Computed values

RaLaMgRuO6 (space group I-4), 99Ru Mössbauer spectrum
functional: r2SCAN
isomeric shift of ruthenium referred to Ru metal: 0.03 mm/s
signed quadrupole coupling constant (QCC) of Ru: -0.06 mm/s
zz component of the Ru electric-field-gradient tensor in its principal axis system: -0.77 ×10²¹ V/m²
EFG asymmetry (Ru): 0.12